DFT results

[r²SCAN on HSE06 geometries] α-Al2O3 [R-3c], Zn on Al's site next to interstitial H, charge +1, spin 1/2, about C1 symmetry, nucleus: O with 3 Al at 1.87 to 1.90 Å and 1 Zn at 2.23 Å, 2.63 Å from the atom with the most spin: C_Q(¹⁷O) = 2.78 MHz, site spin magnetisation (Voronoi-cell integration) = 0.045 electrons